Ba6N3H2Br in C2/m was studied in r²SCAN, where its density equals 4.94 g/cm³, its energy above competing phases equals 42 meV/atom and its cohesive energy equals 3.61 eV/atom.